Simulation summary

Formula  Symmetry  Case  Functional  E_f [eV/atom]
6H-CaAlSi  -  -  DFT (r2SCAN)  -0.44
BaLa₂O₂  I4/mmm  no spin  DFT (r2SCAN)  -2.41
Cd₃₂Te₃₂Cl  P4̄3m  no spin  r2SCAN+rVV10  -0.50
Li₂GeTe₃  C2/m  -  r2SCAN+rVV10  -0.48
Sm₂MnRhO₆  P2₁/c  -  hybrid DFT (HSE06)  -2.55
FeCo₂  P4/mmm  -  OFR2  -0.06
Tl3LaO6  Ia-3  -  DFT (r2SCAN)  -1.45
Ti7In3  C2/m  -  DFT (r2SCAN)  -0.18